First-principles data

Q: What does GGA-PBEsol give for the (11-20) face of PtRh [R-3m] (film 6.8 angstroms in thickness)?
A: The E_vac − EF is 5.0 eV.

Q: What does r²SCAN give for the (010) face of Mo₂W [C2/m] (film 6.6 angstroms in thickness)?
A: The E_vac − EF is 4.8 eV.